- Na3Cd2UO6 (space group C2/m): r2SCAN+U ΔE to next VB (same spin) 1.06 eV, splitting between the highest spin-up and highest spin-down valence states 1.05 eV
- LiFeV(PO₄)₂(OH)₂ (space group P1): r2SCAN+U electron effective mass 2.70 m0
- WMn3Ni12 (space group P4/mmm): r²SCAN minimum manganese–nickel bond distance d_min 2.48 Å, Ni–Ni nearest-neighbor distance 2.51 Å, minimum tungsten–nickel bond distance d_min 2.52 Å
- Ti₄Co₃Ir (space group R3̄m): r²SCAN interband contribution to ε2 at 0.5 eV 35, interband contribution to ε2 at 0.75 eV 24, interband contribution to ε2 at 1 eV 19, interband contribution to ε2 at 1.25 eV 18, interband contribution to ε2 at 1.5 eV 16, interband contribution to ε2 at 2 eV 18